Calculated properties

Crystal; System; Theory; Result
H-passivated Si(001)-(2×1); "reaction SiH4(g) + H* → SiH3* + H2(g) (exchange with a surface group; the two bonds swap partners) at a surface Ge atom next to Ge, in-plane supercell area 2.36 nm²"; r²SCAN+rVV10; Si–Ge distance for the bond formed in the reaction, in the product 2.37 angstrom
otherwise H-saturated Ge(110); reaction Si3H8(g) → SiH(SiH3)2* + H* (dissociative adsorption) at two bonded surface atoms (bare Ge and bare Ge), in-plane supercell area 1.36 nm²; r²SCAN+rVV10; "Si–Ge distance for the bond formed in the reaction, in the product 2.40 angstrom; H–Ge distance for the bond formed in the reaction, in the product 1.54 angstrom"